DFT results

## homogeneous gas reaction BCl<sub>3</sub> + SiH<sub>2</sub> → BCl<sub>2</sub>SiH<sub>2</sub>Cl (bond insertion)
PW6B95-D3(BJ)//ωB97X-D3(BJ) results
reaction enthalpy ΔH<sub>r</sub> (298 K): -229.3 kJ/mol

## gas-phase formation of SiBr<sub>3</sub>Cl and HBr from SiBr<sub>4</sub> and HCl by protonolysis
PW6B95-D3(BJ)//ωB97X-D3(BJ) results
reaction enthalpy ΔH<sub>r</sub> (298 K): -4.9 kJ/mol

## gas-phase reaction SiF4 → SiF3 + F
optB88-vdW//PBE0-D3(BJ) results
heat of reaction, ΔH, at 298 K: 669.8 kJ/mol

## the gas-phase reaction Al(CH3CH(CH3)O)Cl2 → AlHCl2 + CH3C(CH3)O
CCSD(T)//PBE0-D3(BJ) results
remark: not checked against measurements
heat of reaction, ΔH, at 298 K: 180.9 kJ/mol

## gas-phase reaction TiCp2Me2 + SiH4 → TiCp2HMe + SiH3Me
ωB97M(2)//PBE0-D3(BJ) results
remark: not checked against measurements
ΔrH(298 K): -28.1 kJ/mol

## gas-phase protolysis Ir(acac)(cod) + CH3OH → Ir(CH3O)(cod) + Hacac, Hacac: acetylacetone (enol), acac: acetylacetonate, cod: 1,5-cyclooctadiene
PBE0-D3(BJ)//ωB97X-D3(BJ) results
remark: the same calculation in ωB97M-V missed its lab check on transition metals' reaction enthalpies
reaction enthalpy ΔH<sub>r</sub> (298 K): 141.7 kJ/mol

## the gas-phase reaction TeH(NHtBu) → Te + tBuNH2
r2SCAN-D4//PBE0-D3(BJ) results
remark: not checked against measurements; spin-orbit coupling is treated only roughly
ΔrH(298 K): 52.3 kJ/mol

## gas-phase reaction Ta(N(CH3)2)5 → Ta(CH3NCH2)(N(CH3)2)3 + HN(CH3)2
r2SCAN+rVV10//PBE0-D3(BJ) results
remark: not checked against measurements
heat of reaction, ΔH, at 298 K: 107.1 kJ/mol